Simulation summary

Q: What does GGA-PBE give for Ba2SrPbTi4O12 (Cm)?
A: The avg. distance from Sr to its 12 NNs is 2.828 Å and the avg. distance from Pb to its 12 NNs is 2.853 Å.

Task: estimate the GGA-PBE result for ordered Ba0.5Sr0.5Zr0.5Ti0.5O3 (Pmmm).
Answer: avg. distance from Sr to its 12 NNs 2.882 Å